First-principles data

DFT (r2SCAN) run on Au2Ni2AsP [P4mm] finished: density = 11.37 g/cm³, mean distance to the nearest neighbour = 2.404 Å, lattice constant a = 3.948 Å, lattice constant c = 5.781 Å, mean distance from the Au site to its first shell of neighbours = 2.896 Å
PBEsol+DMFT run on Ti4C3 [I4/mmm, #139] finished: largest lasting moment of a d shell in the paramagnet = 0.078 μB, largest instantaneous moment of a d shell = 1.543 μB, mass enhancement of the quasiparticles = 1.115
DFT (r2SCAN) run on La2Pd2O5 [P42/m, #84], sheared by +1.5% between the [001] and [110] axes finished: lowest optical phonon at the zone centre (negative if imaginary) = 97.37 cm⁻¹, mean electronic relative permittivity = 6.573, long-wavelength refractive index (mean over directions) = 2.564
DFT (LDA) run on Na2Ag2SeTe [P-6m2] finished: calculated band gap = 0.0 eV
DFT (LDA) run on GeSi3 [Fmm2, #42] finished: calculated band gap = 0.0 eV
CAM-B3LYP run on B7P2As3Sb2 [R3m], +2.4% biaxial strain in the (11-20) plane finished: volume = 15 Å³ per atom
PET-MAD-S 1.6 (machine-learned potential) run on CsAlSi [P-6m2, #187] finished: formation energy = -0.1 eV per atom
DFT (r2SCAN) run on RePd2 [Cmcm] finished: density = 15.13 g/cm³, mean distance to the nearest neighbour = 2.670 Å, lattice constant a = 8.134 Å, lattice constant b = 4.823 Å, lattice constant c = 4.465 Å, mean distance from the Pd site to its 12 nearest neighbours = 2.748 Å
OFR2 run on Li2Al [Cmcm, #63], at the lattice parameters of Li2Ga finished: density of states within about 0.2 eV of the Fermi level = 0.251 states/eV per atom
EV93 run on VCoSi [F-43m, #216] (remark: doubtful) finished: mean electronic relative permittivity = 27.01, long-wavelength refractive index (mean over directions) = 5.197
PET-MAD-S 1.6 (machine-learned potential) run on FrLiZnPo2 [I-4m2, #119] finished: volume = 35 Å³ per atom
DFT-PBEsol run on Ca4AsBiO [I4mm] finished: elastic Debye temperature = 319.9 K